According to DFT (r2SCAN), irarsite (IrAsS) (P213) has a calculated density of 10.13 g/cc, an energy relative to competing phases of 6 meV/atom and an E_coh per atom of 5.01 eV/atom. When IrAsS (pyrite type, Pa-3) is measured, the density is 10.23 g/cm³ (298 K, X-ray density).

According to DFT (r2SCAN), MgMn6P4 (P-6m2) has a magnetic moment per atom of 0.00 Bohr magnetons per atom.

According to DFT (r2SCAN), the (110) surface of La12Ni6Pb (Im-3) (another cut, no spin) (remark: perhaps lowered by a distortion) has a specific surface energy of 0.83 J/m2.

According to DFT (r2SCAN), the (20-1) ScInTe3 surface (C2/m) has a specific surface energy of 0.12 J/m2.

According to r2SCAN+U, the (311) MgMo2O4 surface (Fd-3m) (remark: may be polar) has a specific surface energy of 1.79 J/m2.

At the DFT (r2SCAN) level, CaFe2Si2 (I4/mmm) shows a heat of formation of -0.35 eV/atom.

According to DFT (r2SCAN), the (101) Ba3Ga4O9 surface (P-1) has a specific surface energy of 0.79 J/m2.

At the r2SCAN+DMFT at 600 K with a fixed double counting, paramagnetic level, TiSn2 (Fddd) shows a charge gap of the paramagnetic DMFT solution of 0.0 eV, a DMFT mass enhancement of 1.21, a coefficient of the T-linear electronic heat capacity per formula unit in DMFT of 5.6 mJ/(mol K²), a largest single-axis instantaneous local moment from dynamical mean-field theory of 1.61 μ_B and a largest long-lived local moment along one axis in paramagnetic DMFT of 0.22 μ_B.

According to r2SCAN+U, Y2Cu2O5 (Pna21) has a calculated density of 5.42 g/cc and an energy relative to competing phases of 20 meV/atom.

According to r2SCAN+DMFT at 600 K, paramagnetic, ZnTi6N4 (Cmcm) has a DMFT mass enhancement of 1.18, a coefficient of the T-linear electronic heat capacity per formula unit in DMFT of 13.9 mJ/(mol K²), an instantaneous local moment (DFT+DMFT) of 1.572 μ_B, a long-time local moment from DMFT of 0.11 μ_B and a charge gap of the paramagnetic DMFT solution of 0.0 eV.

According to isotropic Eliashberg theory in PBEsol, L11 NiCu (R-3m) has an isotropic Migdal–Eliashberg critical temperature of 0.0 K.

At the AFQMC on cohesion (against r2SCAN) level, ordered BeSn0.5Ge0.5P2 (I-4) shows an AFQMC correction to the cohesive energy of 0.06 eV/atom.

At the the RPA on a reaction (on r2SCAN's orbitals) level, KAlH4 (Pnma) shows a RPA H2 removal energy averaged over the entire H2 content of 0.86 eV per molecule.

At the DFT (r2SCAN) level, Cu2BeSnS4 (I-42m) shows a mean atomic volume of 18.3 Å³/atom.

According to r2SCAN+rVV10, ordered Hg0.125Cd0.875Te (F-43m) has a heat of formation of -0.47 eV/atom.

At the r2SCAN+rVV10 level, ordered BeTe0.75Se0.25 (I-42m) shows a heat of formation of -0.56 eV/atom.